[TASK] interstitial H near the interface of nitrided SiO2 on 4H-SiC(11-20), 1.4 Å into the amorphous SiO2 from interface 1, bonded to 1 N at charge +1, bonded to 1 Si at charge -1 (remark: one site in one model; shallow levels aren't counted; its depth differs with its charge): q(EF = E_VBM), 4H-SiC = 1 e, q at EF = E_CBM (4H-SiC) = -1 e